{"compound": "bare W(110) vs. amorphous Si₃N₄, NH₂ and NH densities 4.3 and 4.3 nm⁻²", "system": "initial uptake of tetrakis(tert-butoxo)hafnium after the inhibitor trimethoxy(propyl)silane (100 Pa; a full layer wherever it stays), gas-phase precursor at a pressure of 10 Pa", "method": "transition-state theory on r2SCAN+rVV10 (no better than guessing on published processes)", "remark": "this method missed its lab check on sticking probabilities; first steps on ideal surfaces, not a film's selectivity; one patch of a glass that a learned potential made; the slab has a lower form; this approach missed its lab check on selectivity", "log10 of the uptake rate ratio of W(110) to Si₃N₄ at 150 °C": -20.6}